{"formula": "Pt", "sg": "Fm-3m", "case": "(111) surface", "xc": "r2SCAN meta-GGA", "ΔE_H* (r2SCAN) [eV]": -0.54, "ΔE_S* (r2SCAN) [eV]": -1.95, "E_ads(H) − E_ads(S) (r2SCAN) [eV]": 1.41}
{"formula": "AlMnB", "sg": "Cmcm", "case": "(010) face, slab: large", "xc": "r2SCAN meta-GGA", "ΔE_H* (r2SCAN) [eV]": -0.41, "ΔE_N* (r2SCAN) [eV]": -1.01, "E_ads(H) − E_ads(N) (r2SCAN) [eV]": 0.60}
{"formula": "Zr32O9N27", "sg": "P31m", "case": "(2-1-11) face", "xc": "r2SCAN meta-GGA", "ΔE_H* (r2SCAN) [eV]": -0.75}
{"formula": "Bi2Ti", "sg": "Fddd", "case": "(111) face, slab: large", "xc": "r2SCAN meta-GGA", "ΔE_H* (r2SCAN) [eV]": -0.31, "ΔE_N* (r2SCAN) [eV]": -0.50, "E_ads(H) − E_ads(N) (r2SCAN) [eV]": 0.19}
{"formula": "CrB-type CaSi", "sg": "Cmcm", "case": "(010) surface", "xc": "r2SCAN meta-GGA", "ΔE_H* (r2SCAN) [eV]": -0.09, "r2SCAN-calculated adsorption energy E_ads for NH2 [eV]": -0.97, "E_ads(H) − E_ads(NH2) (r²SCAN) [eV]": 0.88}
{"formula": "IrSe2", "sg": "P-3m1", "case": "(0001) face, slab: large", "xc": "r2SCAN meta-GGA", "ΔE_H* (r2SCAN) [eV]": 0.03, "r2SCAN-calculated adsorption energy E_ads for CO [eV]": -0.03, "E_ads(H) − E_ads(CO) (r²SCAN) [eV]": 0.06}
{"formula": "Ti5Si3N", "sg": "P63/mcm", "case": "(11-22) face, slab: large", "xc": "r2SCAN meta-GGA", "ΔE_H* (r2SCAN) [eV]": -1.07}
{"formula": "Mn2Cu", "sg": "C2/m", "case": "(001) surface, slab: large", "xc": "r2SCAN meta-GGA", "ΔE_H* (r2SCAN) [eV]": -0.32, "ΔE_Cl* (r2SCAN) [eV]": -1.52, "E_ads(H) − E_ads(Cl) (r2SCAN) [eV]": 1.20}
{"formula": "PtGa", "sg": "P63/mmc", "case": "(10-10) surface", "xc": "r2SCAN meta-GGA", "ΔE_H* (r2SCAN) [eV]": -0.24, "ΔE_S* (r2SCAN) [eV]": 0.01, "E_ads(H) − E_ads(S) (r2SCAN) [eV]": -0.25}
{"formula": "Zr8C5O4", "sg": "C2/m", "case": "(20-1) surface", "xc": "r2SCAN meta-GGA", "ΔE_H* (r2SCAN) [eV]": 0.09}
{"formula": "ZnCu4", "sg": "I4/mmm", "case": "(105) face, slab: large", "xc": "r2SCAN meta-GGA", "ΔE_H* (r2SCAN) [eV]": -0.38, "ΔE_Cl* (r2SCAN) [eV]": -1.27, "E_ads(H) − E_ads(Cl) (r2SCAN) [eV]": 0.89}
{"formula": "GaZr3N2", "sg": "P63/mmc", "case": "(10-10) surface", "xc": "r2SCAN meta-GGA", "ΔE_H* (r2SCAN) [eV]": -0.86}
{"formula": "Sn4Cu3Pd12", "sg": "P63/m", "case": "(0001) face, slab: large", "xc": "r2SCAN meta-GGA", "ΔE_H* (r2SCAN) [eV]": -0.51, "ΔE_S* (r2SCAN) [eV]": -1.43, "E_ads(H) − E_ads(S) (r2SCAN) [eV]": 0.92}
{"formula": "Ta2MgB6", "sg": "R-3m", "case": "(11-23) face, slab: large", "xc": "r2SCAN meta-GGA", "ΔE_H* (r2SCAN) [eV]": -1.08, "ΔE_N* (r2SCAN) [eV]": -1.60, "E_ads(H) − E_ads(N) (r2SCAN) [eV]": 0.52}
{"formula": "Ga7Ni8Mn", "sg": "Pmmm", "case": "(010) face, slab: large", "xc": "r2SCAN meta-GGA", "ΔE_H* (r2SCAN) [eV]": -0.19, "ΔE_Cl* (r2SCAN) [eV]": -0.72, "E_ads(H) − E_ads(Cl) (r2SCAN) [eV]": 0.52}
{"formula": "Mo4V2Ti10N15", "sg": "I4/mmm", "case": "(001) face, slab: large", "xc": "r2SCAN meta-GGA", "ΔE_H* (r2SCAN) [eV]": -0.50, "ΔE_N* (r2SCAN) [eV]": -1.31, "E_ads(H) − E_ads(N) (r2SCAN) [eV]": 0.81}
{"formula": "AlTi3GeSi4", "sg": "Cmc21", "case": "slab: large", "xc": "r2SCAN meta-GGA", "ΔE_H* (r2SCAN) [eV]": -0.43}
{"formula": "Sn6Ni3La2Ba", "sg": "Cmcm", "case": "(191) face, slab: large", "xc": "r2SCAN meta-GGA", "ΔE_H* (r2SCAN) [eV]": -0.24, "r2SCAN-calculated adsorption energy E_ads for CO [eV]": -1.91, "E_ads(H) − E_ads(CO) (r²SCAN) [eV]": 1.67}
{"formula": "Sn2Ga4Cu3Ni8Ge2", "sg": "P1", "case": "(001) face", "xc": "r2SCAN meta-GGA", "ΔE_H* (r2SCAN) [eV]": -0.41, "r2SCAN-calculated adsorption energy E_ads for CH3 [eV]": 0.82, "E_ads(H) − E_ads(CH3) (r²SCAN) [eV]": -1.23}
{"formula": "Mn2FeCo5Sn2", "sg": "I4/mmm", "case": "(001) surface, slab: large", "xc": "r2SCAN meta-GGA", "ΔE_H* (r2SCAN) [eV]": 0.46, "r2SCAN-calculated adsorption energy E_ads for CO [eV]": -0.70, "E_ads(H) − E_ads(CO) (r²SCAN) [eV]": 1.16}
{"formula": "Al6Au3CuPd6Ni2", "sg": "Cm", "xc": "r2SCAN meta-GGA", "ΔE_H* (r2SCAN) [eV]": -0.50, "ΔE_O* (r2SCAN) [eV]": -0.51, "E_ads(H) − E_ads(O) (r2SCAN) [eV]": 0.01}
{"formula": "Co3N", "sg": "P6322", "case": "(11-21) surface", "xc": "r2SCAN meta-GGA", "ΔE_H* (r2SCAN) [eV]": -0.78}
{"formula": "Zn2CuNi", "sg": "P4/mmm", "case": "(102) face, slab: large", "xc": "r2SCAN meta-GGA", "ΔE_H* (r2SCAN) [eV]": -0.58, "r2SCAN-calculated adsorption energy E_ads for CH3 [eV]": 0.64, "E_ads(H) − E_ads(CH3) (r²SCAN) [eV]": -1.22}
{"formula": "Al4Ni14Co26PrLiB12", "sg": "R3m", "case": "(0001) face", "xc": "r2SCAN meta-GGA", "ΔE_H* (r2SCAN) [eV]": -0.63}